[r2SCAN+rVV10] densified amorphous SiO2, reaction Si-O + H2 → Si-H + H-O of one molecule with one Si-O bond, at one 1.65 Å bond picked for a low transition state, with the attacked Si bonded to 4 O, and the leaving O to 2 Si at an angle of 123° to the bond (remark: the glass is a bond-switching model): zero-point correction to the energy of the molecule beside the bond before it reacts (relative to the free gas and the empty glass) = 0.08 eV, zero-point correction to the transition-state energy (relative to the free gas and the empty glass) = 0.10 eV, zero-point correction to the reaction energy (from the free gas and the empty glass) = 0.25 eV
[r2SCAN+rVV10] hydrogen-containing amorphous carbon (36 at.% H, cell formula C96H54), reaction C=C + HCl → C(Cl)-CH of one molecule with one C=C bond, at one 1.34 Å bond picked for a low transition state, with the attacked C bonded to 3 C, and the double bond's other C to 1 H and 2 C at angles of 119° and 126° to the bond (remark: the glass is a bond-switching model): zero-point correction to the energy of the molecule beside the bond before it reacts (relative to the free gas and the empty glass) = 0.05 eV, zero-point correction to the reaction energy (from the free gas and the empty glass) = 0.17 eV
[r2SCAN+rVV10] organosilicate glass (SiCOH) with one methyl group to three Si (modelled as Si30C10O55H30), reaction Si-CH3 + HBr → Si-Br + CH4 of one molecule with one Si-CH3 bond, at one 1.83 Å bond picked for a low transition state, with the attacked Si bonded to 3 O and 1 C, and the leaving C to 3 H and 1 Si at angles of 110°, 110° and 112° to the bond (remark: the glass is a bond-switching model): zero-point correction to the energy of the molecule beside the bond before it reacts (relative to the free gas and the empty glass) = 0.05 eV, zero-point correction to the transition-state energy (relative to the free gas and the empty glass) = 0.07 eV, zero-point correction to the reaction energy (from the free gas and the empty glass, with the by-product removed to the gas) = 0.08 eV
[r2SCAN+rVV10] amorphous GeSe, reaction Ge-Se + H2 → Ge-H + H-Se of one molecule with one Ge-Se bond, at one 2.4 Å bond picked as typical, with the attacked Ge bonded to 2 Se and 2 Ge, and the leaving Se to 2 Ge at an angle of 96° to the bond (remark: a learned potential made the glass): zero-point correction to the energy of the molecule beside the bond before it reacts (relative to the free gas and the empty glass) = 0.08 eV, zero-point correction to the transition-state energy (relative to the free gas and the empty glass) = 0.03 eV, zero-point correction to the reaction energy (from the free gas and the empty glass) = 0.10 eV
[r2SCAN+rVV10] amorphous La2Hf2O7, reaction Hf-O + NH3 → Hf-NH2 + H-O of one molecule with one Hf-O bond, at one 2.02 Å bond picked as typical, with the attacked Hf bonded to 6 O, and the leaving O to 2 Hf and 1 La at angles of 104° and 138° to the bond (remark: a learned potential made the glass; other bonds change too): zero-point correction to the energy of the molecule beside the bond before it reacts (relative to the free gas and the empty glass) = 0.16 eV